crystal  space group  method  result  experiment
Os2LaSiP  I4mm  optB86b-vdW  magnetization M 0.0 μB per atom  -
SeCl4  Fd-3m  r2SCAN+rVV10  E_f -0.3 eV per atom  SeCl4 (C2/c): formation enthalpy -183.3 kJ/mol (298 K)